Computed values

At the HSE06 on r2SCAN geometries level, In-doped ZnTe (F-43m, 6.25% of Zn sites substituted, 1.1×10²¹ cm⁻³) (non-SOC calculation, ordered array of charge-neutral dopants, undoped r2SCAN+rVV10 cell parameters) (remark: not checked against measurements; unreliable, as the coarse k-mesh may polarize the carriers falsely; its carriers are neither clearly free nor bound) shows a magnetic moment per dopant of 1 μB, a magnetic moment on In of 0.28 μB and a magnetic moment on In's neighbors of 0.42 μB. According to LAK on r2SCAN geometries, In-doped ZnSe (F-43m, 6.25% of Zn sites substituted, 1.4×10²¹ cm⁻³) (periodic neutral impurities, r2SCAN lattice of the undoped host, spin-orbit coupling neglected) (remark: not checked against measurements; its carriers are neither clearly free nor bound) has a magnetic moment per dopant of 0.95 μB, a magnetic moment on In of 0.26 μB and a magnetic moment on In's neighbors of 0.37 μB. According to HSE06 on r2SCAN geometries, GaN (P63mc) with Mn on 2.78% of the Ga sites (1.2×10²¹ cm⁻³) (periodic array of neutral dopants, at the undoped r2SCAN lattice, site symmetry 3m, no spin-orbit coupling) (remark: not checked against measurements) has a magnetic moment per dopant of 4 μB, a magnetic moment on Mn of 3.91 μB and a magnetic moment on Mn's neighbors of -0.20 μB. According to LAK on r2SCAN geometries, N-doped Si3Ge (P-4m2, 2.08% of Ge sites substituted, 2.5×10²⁰ cm⁻³) (ordered alloy, periodic neutral dopants, undoped r2SCAN lattice, site symmetry m, no SOC) (remark: not checked against measurements; another form is close in energy, and other methods may prefer it) has a magnetic moment per dopant of 1 μB, a magnetic moment on N of 0.06 μB and a magnetic moment on N's neighbors of 0.26 μB. At the DFT (r2SCAN) level, SiGe (F-43m) with Mg on 3.12% of the Ge sites (7.3×10²⁰ cm⁻³) (ordered alloy, periodic array of neutral dopants, at the undoped r2SCAN lattice, no spin-orbit coupling) (remark: not checked against measurements; its carriers are neither clearly free nor bound) shows a magnetic moment per dopant of 1.16 μB, a magnetic moment on Mg of 0.03 μB and a magnetic moment on Mg's neighbors of 0.22 μB. According to TASK on r2SCAN geometries, Zn-substituted 4H-SiC (P63mc, 2.78% of Si atoms replaced, dopant density 1.3×10²¹ cm⁻³) (neutral dopant in a periodic supercell, hexagonal site with 4 C neighbors, undoped r2SCAN lattice parameters, 3m site symmetry, without SOC) (remark: not checked against measurements; another form is close in energy, and other methods may prefer it; its carriers are neither clearly free nor bound) has a magnetic moment per dopant of 1.91 μB, a magnetic moment on Zn of 0.18 μB and a magnetic moment on Zn's neighbors of 0.68 μB. At the DFT (r2SCAN) level, c-BN:Si (F-43m) with Si_N on 3.12% of N sites, 2.7×10²¹ cm⁻³ (periodic dopant array, charge state q = 0, cell fixed to the undoped r2SCAN lattice, local symmetry 3m, no SOC) (remark: not checked against measurements; another form is close in energy, and other methods may prefer it) shows a magnetic moment per dopant of 1 μB, a magnetic moment on Si of 0.21 μB and a magnetic moment on Si's neighbors of 0.29 μB.